Computed values

gas-phase silyl group transfer between Zn(C2H5)2 and Si2Cl6 producing Zn(SiCl3)(C2H5) and SiCl3CH2CH3; ωB97X-D3(BJ); Δ_rS(298 K, 1 bar) 14.9 J/(mol K); vibrational zero-point term in Δ_rH 3.3 kJ/mol
Ni(tmeda)Cl2 + OH → Ni(CH3N(CH2)CH2CH2N(CH3)CH3)Cl2 + H2O (gas-phase abstraction), tmeda: tetramethylethylenediamine; ωB97X-D3(BJ) (remark: spin-contaminated); Δ_rS(298 K, 1 bar) 5.6 J/(mol K); vibrational zero-point term in Δ_rH 0.5 kJ/mol
gas-phase formation of SiClI3 and CH4 from SiClI2CH3 and HI by protonolysis; ωB97X-D3(BJ); Δ_rS(298 K, 1 bar) -18.5 J/(mol K); vibrational zero-point term in Δ_rH 8.1 kJ/mol
gas-phase formation of Nb(CH3CH2O)F4 and HF from NbF5 and CH3CH2OH by protonolysis; ωB97X-D3(BJ); Δ_rS(298 K, 1 bar) -8.1 J/(mol K); vibrational zero-point term in Δ_rH -6.4 kJ/mol
ligand-exchange pathway from AlH2Cl + SiH4 to AlH3 + SiH3Cl in the gas phase; ωB97X-D3(BJ); Δ_rS(298 K, 1 bar) 0.3 J/(mol K); vibrational zero-point term in Δ_rH -2.6 kJ/mol
the gas-phase protolysis Ni(CH2CHCH2)Cp + PH3 → Ni(PH2)Cp + CH3CHCH2; ωB97X-D3(BJ); Δ_rS(298 K, 1 bar) 66.6 J/(mol K); vibrational zero-point term in Δ_rH 3.2 kJ/mol
gas-phase formation of TaBrI4 and HBr from TaBr2I3 and HI by protonolysis; ωB97X-D3(BJ); Δ_rS(298 K, 1 bar) 3.8 J/(mol K); vibrational zero-point term in Δ_rH 1.3 kJ/mol
ligand-exchange pathway from PtHCl(CO)2 + SiH4 to PtH2(CO)2 + SiH3Cl in the gas phase; ωB97X-D3(BJ); Δ_rS(298 K, 1 bar) 11.3 J/(mol K); vibrational zero-point term in Δ_rH 1.8 kJ/mol
ligand-exchange pathway from InF3 + TiCl4 to InClF2 + TiCl3F in the gas phase; ωB97X-D3(BJ); Δ_rS(298 K, 1 bar) 19.3 J/(mol K); vibrational zero-point term in Δ_rH 0.9 kJ/mol
gas-phase protolysis Cu(hfac)(cod) + HI → Cu(cod)I + Hhfac, Hhfac: hexafluoroacetylacetone (enol), cod: 1,5-cyclooctadiene, hfac: hexafluoroacetylacetonate; ωB97X-D3(BJ); Δ_rS(298 K, 1 bar) 50.6 J/(mol K); vibrational zero-point term in Δ_rH 14.8 kJ/mol
gas-phase formation of CH3Si(CH3)2PH2 and CH4 from Si(CH3)4 and PH3 by protonolysis; ωB97X-D3(BJ); Δ_rS(298 K, 1 bar) 12.3 J/(mol K); vibrational zero-point term in Δ_rH 5.4 kJ/mol
the gas-phase oxidative addition Pt(PF3)3 + CH3CH2I → Pt(C2H5)I(PF3)3; ωB97X-D3(BJ) (remark: the path may end in a higher isomer of the product); Δ_rS(298 K, 1 bar) -189.4 J/(mol K); vibrational zero-point term in Δ_rH 5.5 kJ/mol